First-principles data

Task: estimate the r²SCAN on r²SCAN+rVV10 geometries result for a surface W atom (bonded to 10 W, and to 2 Cl of the adsorbate; 0.1 Å above the adsorbate-free surface's top heavy atom) beside the adsorbed product of the step MoCl3* → MoCl2* + Cl* (earlier: MoCl5 dissociates at its bond to Cl, then the fragment gives Cl to the face) on clean W(110) (coverage 0.88 × 10¹⁴ cm⁻²) (remark: one Cl had left the Mo atom beforehand, which the equation doesn't show; the product may have lower forms).
Answer: Bader effective charge of tungsten in the ground state 0.28 e and Q_Bader of W (final state, incl. core-hole charge) -0.24 e

Q: What does PBE0-D3(BJ)//ωB97X-D3(BJ) give for gaseous Ta(OH)2⁺ (triplet, cation of: dihydroxotantalum) (remark: the singlet is spin-contaminated, so the true gap may differ much; a ground state's spin is unsure)?
A: The ΔE_elec(singlet − triplet) is 0.11 eV.

Q: What does HSE06 on r²SCAN+rVV10 geometries give for a substrate-free ZrO2 film with a thickness of 8 cation layers, cut parallel to the (101) plane of the polar Pca21 crystal (P along c, adsorption of 1 NH2⁻ on the P+ surface and 1 H⁺ on the P− surface per 37 Å²) (remark: not checked against measurements; sensitive to the arrangement of H; the k-mesh can miss a band edge)?
A: The ionization potential of the positively poled surface is 6.78 eV, the IE of the P⁻ face is 6.53 eV, the depth of the conduction band minimum below the vacuum level of the positive polar face is 1.87 eV, the electron affinity χ of the negatively poled surface is 1.63 eV and the computed Eg (counting any surface states) is 4.91 eV.

Task: estimate the ωB97M-V//r²SCAN+rVV10 result for the reaction O-H* + SiPh(OMe)3 → O-SiPh(OMe)2* + MeOH (SiPh(OMe)3 = trimethoxy(phenyl)silane) on amorphous Al2O3 surface with an OH density of 7.2 nm⁻² (2.22 nm² surface unit cell) (remark: not checked against measurements; one patch of a glass that a learned potential made; the slab has a lower form).
Answer: ΔE, separated reactants → adsorbed products -1.68 eV, ΔE, separated reactants → separated products -0.92 eV and desorption energy of the gaseous by-product 0.76 eV